DFT results

Task: estimate the B3LYP-D4/C-PCM result for the first transition state in the aqueous cleavage of the Ge-F bond of Ge(OH)3-F by F⁻ (3 further explicit waters, etchant at 1 mol/L, associative path; at this point: Ge-F forms).
Answer: length of the Ge–F bond to the leaving group 1.781 Å, imaginary-mode frequency ν<sub>i</sub> (magnitude) 105 cm^-1, interatomic distance r(Ge-F) for the developing bond 2.649 Å and forming bond–leaving group bond angle 167 degrees